DFT results

Compound & Symmetry & Functional & Remark & Formation energy per atom [eV/atom] \\
\hline
lutetium monotelluride (LuTe) & P$\bar{6}$m2, No. 187 & DFT-PBEsol & - & -1.14 \\
AgPt$_2$AsO$_4$ & Immm, No. 71 & MACE-MPA-0 (machine-learned potential) & doubtful: it relaxed to a cell whose proportions differ from the given one's by over 8% & -0.39 \\